| compound | system | method | remark | result |
|---|---|---|---|---|
| amorphous InGaZnO4 | O atom (bonded to 1 Ga and 3 Zn; 3.10 Å from the defect) at interstitial H (charge +1; as a hydroxyl; nearest metals Zn at 2.5 Å, Zn at 2.5 Å, In at 2.6 Å, Zn at 2.7 Å and Ga at 3.1 Å) | HSE06 on r2SCAN geometries | such values missed their lab check; a learned potential made the glass; includes a lasting rearrangement of the glass | ¹⁷O NMR quadrupolar coupling parameter C_Q 2.72 MHz |
| amorphous In-Ga-Zn oxide (In:Ga:Zn = 2:2:1) | O atom (bonded to 1 In and 2 Ga at 1.81 to 2.13 Å), defect-free, quenched sample 6 | DFT-r2SCAN | such values missed their lab check; a learned potential made the glass | ¹⁷O NMR quadrupolar coupling parameter C_Q 5.41 MHz; EFG asymmetry parameter η 0.59 |
| amorphous In-Ga-Zn oxide (In:Ga:Zn = 3:1:2) | O atom (bonded to 2 In and 1 Zn; 3.08 Å from the defect) at interstitial H (charge -1; as H on metal; nearest metals In at 1.7 Å, Ga at 1.9 Å, Zn at 2.9 Å, Ga at 3.0 Å and Ga at 3.2 Å) | DFT-r2SCAN | such values missed their lab check; a learned potential made the glass; usually not the lowest form at this charge | ¹⁷O NMR quadrupolar coupling parameter C_Q 4.30 MHz; EFG asymmetry parameter η 0.19 |
| a-InGaZnO (In:Ga:Zn = 2:1:1) | O atom (bonded to 2 Ga and 2 Zn; 3.14 Å from the defect) at an O vacancy holding one H (charge +1; as H on metal; the missing O was bonded to 2 Ga and 1 Zn; nearest metals Ga at 1.8 Å, Zn at 1.9 Å, Ga at 2.6 Å, Ga at 2.7 Å and Ga at 3.7 Å) | DFT-r2SCAN | such values missed their lab check; a learned potential made the glass | ¹⁷O NMR quadrupolar coupling parameter C_Q -3.26 MHz; EFG asymmetry parameter η 0.69 |
| a-InGaZnO (In:Ga:Zn = 10:1:1) | O atom (bonded to 3 In and 1 Zn at 1.95 to 2.38 Å), defect-free, quenched sample 4 | r2SCAN with semicore states | such values missed their lab check; a learned potential made the glass | ¹⁷O NMR quadrupolar coupling parameter C_Q 2.46 MHz |
| a-InGaZnO (In:Ga:Zn = 1:3:6) | O atom (bonded to 1 In and 3 Zn; 3.94 Å from the defect) at interstitial H (charge +1; as a hydroxyl; nearest metals Zn at 2.4 Å, Zn at 2.5 Å, Zn at 2.5 Å, Zn at 2.6 Å and Ga at 2.8 Å) | LAK on r2SCAN geometries | such values missed their lab check; a learned potential made the glass | ¹⁷O NMR quadrupolar coupling parameter C_Q -3.33 MHz |
| a-InGaZnO (In:Ga:Zn = 5:1:6) | O atom (bonded to 3 In and 1 Zn; 3.32 Å from the defect) at interstitial H (charge -1; as H on metal; nearest metals Zn at 1.7 Å, Zn at 1.8 Å, In at 2.6 Å, In at 2.9 Å and Ga at 3.0 Å) | HSE06 on r2SCAN geometries | such values missed their lab check; a learned potential made the glass; usually not the lowest form at this charge | ¹⁷O NMR quadrupolar coupling parameter C_Q -2.64 MHz |